Simulation summary

a Pd(110)/BiGaO3(001) stack, coincidence cell 2 was studied in r2SCAN+rVV10, where its shortest interatomic distance across the interface equals 1.99 Å and its interface dipole potential equals -0.285 eV.
Within r2SCAN+rVV10, a Mo2C(010)/HfSe3(001) stack is found to have a shortest interatomic distance across the interface of 2.52 Å.
Within r2SCAN+rVV10, a NbPd3(001)/Cu2ZnSnS4(100) stack is found to have a shortest interatomic distance across the interface of 2.40 Å and an interface dipole potential of -0.165 eV.
a V6Si5(110)/HfGeO4(103) stack was studied in r2SCAN+rVV10, where its shortest interatomic distance across the interface equals 1.71 Å and its interface dipole potential equals -0.641 eV.
a PrHg(100)/ZnGa2O4(100) stack was studied in r2SCAN+rVV10, where its shortest interatomic distance across the interface equals 2.24 Å.
Within r2SCAN+rVV10, Cmcm YSi(111) on Aem2 Bi2TeO5(100), fit 2 is found to have a shortest interatomic distance across the interface of 2.12 Å and an interface dipole potential of 0.257 eV.
Within r2SCAN+rVV10, a Pd(100)/LaInO3(100) stack is found to have a shortest interatomic distance across the interface of 2.02 Å and an interface dipole potential of 0.795 eV.
Within r2SCAN+rVV10, a PtGe2(010)/Pb2ZrTiO6(110) [perovskite (100)] stack is found to have a shortest interatomic distance across the interface of 1.89 Å and an interface dipole potential of 1.82 eV.